At the r2SCAN+rVV10 shifted to the HSE06 gap level, RbLaSe2 (space group R-3m) shows an ordinary refractive index at 589 nm of 2.41 and a refractive index at 589 nm for light polarized along c of 2.25.